Computed values

rhombohedral CCr2Rh2 (space group R-3m)
functional: r2SCAN
mean atomic volume: 11.2 Å³ per atom